1. YAl2Ge2 (P-3m1, No. 164): DFT (r2SCAN) permittivity at 633 nm (ε1) 7.9, permittivity at 633 nm (ε2) 14
2. La2Zn3Ge6 (Cmcm, No. 63): DFT (r2SCAN) colour CIELAB (L*) 80, colour CIELAB (a*) -1, colour CIELAB (b*) 0.00, colour CIELAB (C*) 1
3. KAg2AsBr6 (R3, No. 146): r²SCAN+rVV10 volume 29.4 Å³/atom
4. RbKNpO4 (I4mm, No. 107): r²SCAN+U quadrupole coupling size (K) 0.784 MHz, highest NQR line (K) 0.392 MHz